First-principles data

HSE06 run on BaMnPdAs2 (space group I-4m2) finished: calculated E_g = 0.00 eV
r²SCAN run on Pd₄Cu₅Ge (space group No. 2) finished: PDOS(E_F) of palladium 4d orbitals per eV per atom of Pd = 0.19, PDOS(E_F) of copper 3d orbitals per eV per atom of Cu = 0.11, PDOS(E_F) of germanium 4s orbitals per eV per atom of Ge = 0.081, PDOS(E_F) of germanium 4p orbitals per eV per atom of Ge = 0.38